Simulation summary

Q: What does r2SCAN meta-GGA give for the 99Ru Mössbauer spectrum of NdRu2P2 (I4/mmm)?
A: The Ru Mössbauer shift δ (w.r.t. Ru metal) is -0.43 mm/s, the Ru quadrupole interaction eQV_zz is 0.18 mm/s, the principal component of the electric field gradient at the ruthenium site is 2.29 ×10²¹ V/m² and the ηQ(Ru) is 0.00.

Task: estimate the r2SCAN meta-GGA result for the 99Ru Mössbauer parameters of tetragonal HfTiRuRh (P4mm, No. 99).
Answer: Ru Mössbauer shift δ (w.r.t. Ru metal) -0.05 mm/s, Ru quadrupole interaction eQV_zz 0.00 mm/s, principal component of the electric field gradient at the ruthenium site 0.045 ×10²¹ V/m² and ηQ(Ru) 0.00

Q: What does r2SCAN meta-GGA give for the 99Ru Mössbauer parameters of trigonal SrScRuO₆ (P312, No. 149)?
A: The Ru Mössbauer shift δ (w.r.t. Ru metal) is 0.55 mm/s, the Ru quadrupole interaction eQV_zz is -0.03 mm/s, the principal component of the electric field gradient at the ruthenium site is -0.44 ×10²¹ V/m² and the ηQ(Ru) is 0.00.

Q: What does r2SCAN meta-GGA give for the 99Ru Mössbauer parameters of tetragonal LaRuIrP₂ (I4̄m2, No. 119)?
A: The Ru Mössbauer shift δ (w.r.t. Ru metal) is -0.45 mm/s, the Ru quadrupole interaction eQV_zz is 0.04 mm/s, the principal component of the electric field gradient at the ruthenium site is 0.48 ×10²¹ V/m² and the ηQ(Ru) is 0.00.

Q: What does r2SCAN meta-GGA give for the 99Ru Mössbauer parameters of tetragonal SrRuSi (P4/nmm, No. 129)?
A: The Ru Mössbauer shift δ (w.r.t. Ru metal) is -0.34 mm/s, the Ru quadrupole interaction eQV_zz is 0.76 mm/s, the principal component of the electric field gradient at the ruthenium site is 9.82 ×10²¹ V/m² and the ηQ(Ru) is 0.00.

Task: estimate the r2SCAN meta-GGA result for the 99Ru Mössbauer parameters of trigonal LiURuO₆ (P3̄1c, No. 163).
Answer: Ru Mössbauer shift δ (w.r.t. Ru metal) 0.06 mm/s, Ru quadrupole interaction eQV_zz -0.07 mm/s, principal component of the electric field gradient at the ruthenium site -0.87 ×10²¹ V/m² and ηQ(Ru) 0.00

Q: What does r2SCAN meta-GGA give for the 99Ru Mössbauer parameters of orthorhombic CoNi₁₄Ru (Amm2, No. 38)?
A: The Ru Mössbauer shift δ (w.r.t. Ru metal) is 0.05 mm/s, the Ru quadrupole interaction eQV_zz is 0.04 mm/s, the principal component of the electric field gradient at the ruthenium site is 0.48 ×10²¹ V/m² and the ηQ(Ru) is 0.98.

Q: What does r2SCAN meta-GGA give for the 99Ru Mössbauer parameters of tetragonal Ru₂CrAl (P4/mmm, No. 123)?
A: The Ru Mössbauer shift δ (w.r.t. Ru metal) is -0.16 mm/s, the Ru quadrupole interaction eQV_zz is 0.05 mm/s, the principal component of the electric field gradient at the ruthenium site is 0.61 ×10²¹ V/m² and the ηQ(Ru) is 0.00.

Task: estimate the r2SCAN meta-GGA result for the 99Ru Mössbauer parameters of monoclinic Ni₂RuIr (Cm, No. 8).
Answer: Ru Mössbauer shift δ (w.r.t. Ru metal) -0.01 mm/s, Ru quadrupole interaction eQV_zz -0.12 mm/s, principal component of the electric field gradient at the ruthenium site -1.54 ×10²¹ V/m² and ηQ(Ru) 0.61

Q: What does r2SCAN meta-GGA give for the 99Ru Mössbauer parameters of trigonal Y₂RuZn₆ (P3̄m1, No. 164)?
A: The Ru Mössbauer shift δ (w.r.t. Ru metal) is -0.37 mm/s, the Ru quadrupole interaction eQV_zz is 0.28 mm/s, the principal component of the electric field gradient at the ruthenium site is 3.61 ×10²¹ V/m² and the ηQ(Ru) is 0.00.

Q: What does r2SCAN meta-GGA give for the 99Ru Mössbauer parameters of cubic CrMnRuSn (F4̄3m, No. 216)?
A: The Ru Mössbauer shift δ (w.r.t. Ru metal) is -0.52 mm/s and the Ru quadrupole interaction eQV_zz is 0.00 mm/s.

Task: estimate the r2SCAN meta-GGA result for the 99Ru Mössbauer parameters of tetragonal LaYRu₂Si₂ (P4mm, No. 99).
Answer: Ru Mössbauer shift δ (w.r.t. Ru metal) -0.26 mm/s, Ru quadrupole interaction eQV_zz 0.40 mm/s, principal component of the electric field gradient at the ruthenium site 5.13 ×10²¹ V/m² and ηQ(Ru) 0.47